With r²SCAN, we obtain for CaAl2P2 in P63/mmc, #194 a high-frequency dielectric constant ε∞ (r2SCAN) of 9.14. With r²SCAN, we obtain for Bi2WO6 in Pca21 a high-frequency dielectric constant ε∞ (r2SCAN) of 5.68. Calculations on YBiSn2O7 in Imma, #74 with r²SCAN yield a high-frequency dielectric constant ε∞ (r2SCAN) of 4.68. Calculations on pyrite-type ZnSe2 in Pa-3 with r²SCAN yield a high-frequency dielectric constant ε∞ (r2SCAN) of 10.20. With r²SCAN, we obtain for wurtzite-derived Zn2PN3 a high-frequency dielectric constant ε∞ (r2SCAN) of 5.02. Calculations on GaTaO4 in C2/m, #12 with r²SCAN yield a high-frequency dielectric constant ε∞ (r2SCAN) of 3.95. Calculations on Cd2Sn2As3P in C2, #5 with r²SCAN yield a high-frequency dielectric constant ε∞ (r2SCAN) of 13.74. Calculations on ZnSb2O6 in P42/mnm, #136 with r²SCAN yield a high-frequency dielectric constant ε∞ (r2SCAN) of 4.21. Calculations on 2H-MoTe2 in P63/mmc with r²SCAN yield a high-frequency dielectric constant ε∞ (r2SCAN) of 15.95. When it is measured, the electronic permittivity is 8.4 (2H, along c, from reflectance at 1.6 um, at liquid-nitrogen temperature). Calculations on BiNbO4 in P-1 with r²SCAN yield a high-frequency dielectric constant ε∞ (r2SCAN) of 5.76. Calculations on LaRhF6 in R-3, #148 with r²SCAN yield a high-frequency dielectric constant ε∞ (r2SCAN) of 2.66. Calculations on CaIn2P2 in P63/mmc, #194 with r²SCAN yield a high-frequency dielectric constant ε∞ (r2SCAN) of 10.13. With r²SCAN, we obtain for Sc2TeSe2 in Immm, #71 a high-frequency dielectric constant ε∞ (r2SCAN) of 9.80. With r²SCAN, we obtain for CuCdGaS3 in Cm, #8 a high-frequency dielectric constant ε∞ (r2SCAN) of 7.12. Calculations on CaCd7Te8 in F-43m, #216 with r²SCAN yield a high-frequency dielectric constant ε∞ (r2SCAN) of 6.96. Calculations on MgCdZn2Se4 in I-42m with r²SCAN yield a high-frequency dielectric constant ε∞ (r2SCAN) of 5.77. With r²SCAN, we obtain for SrCa2(PO4)2 in R-3m a high-frequency dielectric constant ε∞ (r2SCAN) of 3.02. With r²SCAN, we obtain for Sm3AuO6 in P-1 a high-frequency dielectric constant ε∞ (r2SCAN) of 4.75. Calculations on HgBeS2 in I-42d with r²SCAN yield a high-frequency dielectric constant ε∞ (r2SCAN) of 6.67. Calculations on CaMg2N2 in P-3m1 with r²SCAN yield a high-frequency dielectric constant ε∞ (r2SCAN) of 5.15. Calculations on CaNb2O6 in P21/c, #14 with r²SCAN yield a high-frequency dielectric constant ε∞ (r2SCAN) of 4.91. With r²SCAN, we obtain for rock-salt MgS a high-frequency dielectric constant ε∞ (r2SCAN) of 4.90. As measured, MgS (Fm-3m) has an electronic permittivity of 5.11 (rock-salt). With r²SCAN, we obtain for BaSrHfZrO6 in F-43m, #216 a high-frequency dielectric constant ε∞ (r2SCAN) of 4.28. Calculations on PbBrCl in Pnma, #62 with r²SCAN yield a high-frequency dielectric constant ε∞ (r2SCAN) of 5.43. With r²SCAN, we obtain for NaGeSbTe3 in P3m1, #156 a high-frequency dielectric constant ε∞ (r2SCAN) of 19.89. Calculations on SrBe2N2 in I4/mcm with r²SCAN yield a high-frequency dielectric constant ε∞ (r2SCAN) of 4.66. With r²SCAN, we obtain for BaY2O4 in Pnma, #62 a high-frequency dielectric constant ε∞ (r2SCAN) of 4.00. Calculations on rock-salt BaPo with r²SCAN yield a high-frequency dielectric constant ε∞ (r2SCAN) of 6.10. With r²SCAN, we obtain for Sr2ScTaO6 in P21/c, #14 a high-frequency dielectric constant ε∞ (r2SCAN) of 4.29. Calculations on Mg2HgTe3 in Imm2, #44 with r²SCAN yield a high-frequency dielectric constant ε∞ (r2SCAN) of 6.62. Calculations on Tl2PbS2 in P-3m1, #164 with r²SCAN yield a high-frequency dielectric constant ε∞ (r2SCAN) of 11.08. Calculations on chalcopyrite MgSnAs2 in I-42d with r²SCAN yield a high-frequency dielectric constant ε∞ (r2SCAN) of 9.64.